MACE-MPA-0 (machine-learned potential) predicts that the zirconium ruthenium nickel silicide ZrRuNiSi<sub>2</sub> (space group I-4m2) has a K<sub>0</sub> of 196 GPa.

PBE predicts that W<sub>3</sub>Ru intermetallic (space group P2/m) (+2.4% shear, axes [010] and [100]) has a DOS within ~0.2 eV of E<sub>F</sub> of 0.876 states/eV per atom, an average Fermi velocity of 4.390 10⁵ m/s, a strain energy of 3.073 meV per atom and a τ of 2.685 GPa.

PBEsol gives the magnesium cadmium zinc oxide Mg<sub>2</sub>CdZn<sub>5</sub>O<sub>8</sub> (space group Cm) (-0.5% isotropic strain within the (001) plane) a volume per atom of 12.3 Å^3/atom.

PBE+U gives the strontium tin zirconium oxide Sr<sub>2</sub>SnZrO<sub>6</sub> (space group P4/mmm) an average electron effective mass of 0.32 m₀.

PBEsol gives EuZn<sub>3</sub> intermetallic (space group Fm-3m) an average Fermi velocity of 2.619 10⁵ m/s and a largest atomic spin magnetic moment of 6.441 Bohr magnetons.

PBE predicts that SnSi<sub>5</sub>C<sub>6</sub> (space group Cm) (-0.75% uniaxial deformation along [001]) has a hole effective mass (harmonic mean over directions) of 0.720 m₀, a strain energy of 1.035 meV per atom and a uniaxial tensile stress (negative in compression) of -3.662 GPa.

HSE06@PBE predicts that the sodium lanthanum zirconium oxide NaLaZr<sub>2</sub>O<sub>6</sub> (space group Imm2) (+2% uniaxial deformation along [010]) has a computed minimum direct energy gap of 5.857 eV.

PBEsol gives Ga<sub>5</sub>P<sub>3</sub>As<sub>2</sub> (space group R3m) a cell parameter a of 3.907 angstrom, a length of lattice vector c of 47.85 angstrom, a crystallographic density D<sub>x</sub> of 4.658 g/cc, an average nearest-neighbor distance of 2.376 angstrom, a smallest first-neighbour distance of phosphorus of 2.353 angstrom and a distance from phosphorus to the furthest atom in its first coordination sphere of 2.380 angstrom.

PBEsol0 predicts that the indium gallium aluminum arsenide InGaAlAs<sub>3</sub> (space group P3m1) (same cell size and shape as InGaAlSb<sub>3</sub>) has a computed minimum direct energy gap of 0.650 eV.

PBEsol gives MnFePd<sub>3</sub>Ni<sub>3</sub> intermetallic (space group P4mm) (-1.5% isotropic strain within the (001) plane) a cell parameter a of 3.669 angstrom, a length of lattice vector c of 7.354 angstrom, a crystallographic density D<sub>x</sub> of 10.17 g/cc, an average nearest-neighbor distance of 2.513 angstrom, a smallest first-neighbour distance of nickel of 2.429 angstrom and a distance from nickel to the furthest atom in its first coordination sphere of 2.608 angstrom.

SevenNet-0 (machine-learned potential) predicts that Ru<sub>4</sub>GeSi<sub>3</sub> (space group R3) has an enthalpy of formation of -0.59 eV per atom.

r2SCAN predicts that Sn<sub>2</sub>GeS<sub>3</sub> (space group P-3m1) (remark: doubtful: so small a gap may close between the k-points) has a computed E<sub>gap</sub> of 0.02 eV.